Computed values

3R β-CuCNS (R3m), Se substituting for C, 25% Se by CAM-B3LYP => calculated gap between the highest occupied and lowest unoccupied levels 3.789 eV
monoclinic ordered Ga₀.₃₇₅Al₀.₆₂₅P₀.₆₂₅As₀.₃₇₅ (Cm), substitutional Si impurity at the Al site (site 2 of 5), doped with 20% silicon by DFT-HSE06 => calculated gap between the highest occupied and lowest unoccupied levels 0.000 eV
monoclinic YCo₃O₆ (C2/m), substitutional Mn impurity at the Co site (site 1 of 2), 1 out of 9 by DFT-HSE06 => calculated gap between the highest occupied and lowest unoccupied levels 2.548 eV, M_tot per cell 4 μ_B, largest local magnetic moment (spin contribution) 3.731 μ_B
rhombohedral Ni₃Pb₂S₂ (R3̄m), substitutional Mg impurity at the Ni site, 1 out of 12 by DFT-PBEsol => calculated gap between the highest occupied and lowest unoccupied levels 0.000 eV